Calculated properties

Within r2SCAN+rVV10, Rb3Ag2PuCl9 in C2/m is found to have a hole mass (normal to the bc plane) of 2.2 m_e, a hole mass (along b) of 8.2 m_e and a hole mass (along c) of 13 m_e. Within r²SCAN, SrCa12 in I4/mmm is found to have an elastic constant (C11) of 29.9 GPa, an elastic constant (C12) of 9.4 GPa, an elastic constant (C13) of 9.9 GPa, an elastic constant (C33) of 26.3 GPa, an elastic constant (C44) of 6.7 GPa and an elastic constant (C66) of 5.9 GPa.